Within r2SCAN, PdGa$_{2}$O$_{3}$ in C2/m, #12 (remark: the magnetic order is undecided) is found to have a largest atomic moment of 0.50 μB, a magnetisation of 0.07 T, a size of the spin polarisation at Fermi level of 68 % and a lead of parallel spins over the best other order of 0.0 meV per magnetic atom.